1. γ-InSe (R3m), sheet, 1 layer: LDA harmonic average of the effective mass of holes over crystal directions 3.676 m_0